Simulation summary

compound, space group, system, method, result
Hf2ZrTiS8, -, sheet, rVV10, hole conductivity effective mass (directional harmonic mean) 0.238 m0
AgAuF4, I4/mcm, -2% equibiaxial strain in (001), PBE0@PBE, computed Eg 3.76 eV
ordered Ta0.5Nb0.5P, P1, -, DFT (PBE), energy relative to the C2 ordering -0.246 meV per atom
CSi5, P3m1, -, RPBE, cell volume per atom 17.4 Å3/atom